Computed values

Crystal; Symmetry; Case; Method; Remark; Surface energy [J/m²]
Ta2NbWMo2(010) surface; Cmm2, orthorhombic; t_film = 4.6 Å; r2SCAN+D3(BJ); doubtful: it includes the strain energy of another functional's geometry; 3.21